With optB88-vdW//rev-vdW-DF2, we obtain for the reaction Pt(MeCp)(CH3)3* → Pt(MeCp)(CH3)2* + CH3* on Si-terminated PtSi(011) (axes b < a < c) precovered with 3.8 N(CH3)2 per nm² (supercell area of 1.58 nm²) (remark: the same calculation in rev-vdW-DF2 missed its lab check on clean surfaces' barriers) an intrinsic activation energy of the surface step, from the adsorbed reactant of 0.59 eV and a transition-state energy relative to the gas-phase reactant of -0.12 eV.

With rev-vdW-DF2, we obtain for CH2N(a) → HCN(a) + H(a) on the Ru(10-11) facet (remark: this method missed its lab check) an intrinsic activation energy of the surface step, from the adsorbed reactant of 0.42 eV.